* amorphous InGaZnO4 of low density (4.75 g/cm³), In atom (with a share of the trapped electrons; neighbours O at 2.21, 2.21, 2.24 and 2.29 Å; nearest metal In at 3.14 Å; 1.76 Å from the defect) at an O vacancy (charge 0; the missing O was bonded to 3 In; nearest metals In at 1.8 Å, In at 1.9 Å, In at 2.3 Å, Ga at 3.2 Å and Zn at 3.6 Å): LAK ΔSCF on r2SCAN geometries (remark: not checked against measurements; a learned potential made the glass) core-level In 3d binding-energy shift (relative to its element's mean in the defect-free film) -0.16 eV